DFT results

Task: estimate the DFT-r2SCAN result for Ti3AsN (space group Cmcm).
Answer: K0 185 GPa

Q: What does DFT-r2SCAN give for rhombohedral PbSiF6 (space group R-3)?
A: The K0 is 22 GPa.

Q: What does r2SCAN+rVV10 give for orthorhombic Fe2K3Se4 (space group Pnma)?
A: The K0 is 25 GPa.

Q: What does DFT-r2SCAN give for Sr2Ru3O10 (space group P-1)?
A: The K0 is 76 GPa.

Task: estimate the DFT-r2SCAN result for monoclinic Co2TaB2 (space group C2/m).
Answer: K0 264 GPa

Q: What does DFT-r2SCAN give for orthorhombic FeVZr (space group Amm2)?
A: The K0 is 125 GPa.

Task: estimate the DFT-r2SCAN result for cubic Ca3AsBr3 (space group Pm-3m).
Answer: K0 38 GPa

Q: What does DFT-r2SCAN give for tetragonal InCd2CuS4 (space group I-42m)?
A: The K0 is 66 GPa.

Task: estimate the DFT-r2SCAN result for AgPSe3 (space group C2/m).
Answer: K0 22 GPa

Task: estimate the DFT-r2SCAN result for tetragonal CoFe4 (space group I4/m).
Answer: K0 187 GPa

Task: estimate the r2SCAN+U result for Li2MnO2 (space group P-3m1).
Answer: K0 115 GPa

Task: estimate the DFT-r2SCAN result for Ti4GeC2 (space group Cmcm).
Answer: K0 186 GPa